Simulation summary

crystal, space group, theory, result
Mg3MoO6, R-3, r2SCAN+rVV10, splitting between the lowest and next conduction bands at the conduction band minimum 0.08 eV; closest approach in energy of the top valence band to the next lower band around the VBM 0.12 eV; mh* along the lightest direction 5.34 mₑ; hole effective mass in the heaviest direction 7.33 mₑ; energy separation between the VBM and the opposite-spin valence band edge 0.00 eV; energy separation to the next band at the valence band maximum 0.32 eV
Al2SbP, I-42d, r2SCAN+rVV10, splitting between the lowest and next conduction bands at the conduction band minimum 0.57 eV; closest approach in energy of the top valence band to the next lower band around the VBM 0.03 eV; mh* along the lightest direction 0.50 mₑ; hole effective mass in the heaviest direction 0.65 mₑ; energy separation between the VBM and the opposite-spin valence band edge 0.00 eV; energy separation to the next band at the valence band maximum 0.12 eV
NiSiO3, C2/c, r2SCAN+U, splitting between the lowest and next conduction bands at the conduction band minimum 0.04 eV; minimum CB to CB+1 separation ΔE_min around the CBM 0.00 eV; energy separation between the CBM and the opposite-spin conduction band edge 0.00 eV; mh* along the lightest direction 1.56 mₑ; energy separation to the next band at the valence band maximum 0.38 eV; closest approach in energy of the top valence band to the next lower band around the VBM 0.17 eV
In2AlN3, Cmc21, r2SCAN, splitting between the lowest and next conduction bands at the conduction band minimum 2.72 eV; closest approach in energy of the top valence band to the next lower band around the VBM 0.00 eV; mh* along the lightest direction 1.58 mₑ; hole effective mass in the heaviest direction 2.32 mₑ; energy separation between the VBM and the opposite-spin valence band edge 0.00 eV; energy separation to the next band at the valence band maximum 0.01 eV
SrSbO2Cl, Cmcm, r2SCAN+rVV10, splitting between the lowest and next conduction bands at the conduction band minimum 1.11 eV; closest approach in energy of the top valence band to the next lower band around the VBM 1.03 eV; mh* along the lightest direction 1.07 mₑ; energy separation between the VBM and the opposite-spin valence band edge 0.00 eV; energy separation to the next band at the valence band maximum 1.27 eV
Ca2HfO4, Pbam, r2SCAN+rVV10, splitting between the lowest and next conduction bands at the conduction band minimum 0.52 eV; closest approach in energy of the top valence band to the next lower band around the VBM 0.02 eV; mh* along the lightest direction 1.95 mₑ; hole effective mass in the heaviest direction 5.06 mₑ; energy separation between the VBM and the opposite-spin valence band edge 0.00 eV; energy separation to the next band at the valence band maximum 0.21 eV
HgAs2O6, P-31m, r2SCAN+rVV10, splitting between the lowest and next conduction bands at the conduction band minimum 3.97 eV; closest approach in energy of the top valence band to the next lower band around the VBM 0.00 eV; mh* along the lightest direction 0.73 mₑ; hole effective mass in the heaviest direction 1.30 mₑ; energy separation between the VBM and the opposite-spin valence band edge 0.00 eV; energy separation to the next band at the valence band maximum 0.00 eV